First-principles data

gadolinium monosilicide (GdSi) (Pnma) / HSE06 hybrid DFT / density of states within about 0.2 eV of the Fermi level: 0.494 states/eV per atom / spin polarisation near the Fermi level: -21.19 % / largest spin moment on one atom: 7.212 μB
beryllium copper gallium selenide (BeCuGaSe₃) (Cm), (010) slab, 7.7 Å thick / HSE06 hybrid DFT / ionization potential: 6.0 eV
vanadium manganese gallium carbide (V₃MnGa₂C₂) (P3m1), titanium at the manganese position (Ti_Mn), 1 out of 4 / r2SCAN+rVV10 (remark: doubtful) / net spin moment of the cell: 8.31 μB
BaSrCa2Bi2S (Fmm2) / DFT (PBEsol) / volume: 34 Å³/atom
W-Mo-Co compound WMo₂Co₂ (I4mm) / r2SCAN meta-GGA / density of states within about 0.2 eV of the Fermi level: 0.483 states/eV per atom / spin polarisation near the Fermi level: -45.70 % / largest spin moment on one atom: 1.211 μB
Mg-Sc-Au compound Mg₄Sc₅Au (P4/mmm), neutral vacancy on the gold sublattice (VAu), 40-atom supercell / BLYP / density of states within about 0.4 eV of the Fermi level: 1.126 states/eV per atom
Hf3Zr3VBi2 (P31m), Ta substituting for Zr, 1 in 9 / r2SCAN+SOC (remark: doubtful: it includes the strain energy of another functional's geometry) / substitution energy: 1.5 eV
ZrTi2AgN (P4/mmm), neutral Ti vacancy, 30-atom cell, from the pure elements / PET-MAD-S 1.6 (machine-learned potential) / formation energy: 1.6 eV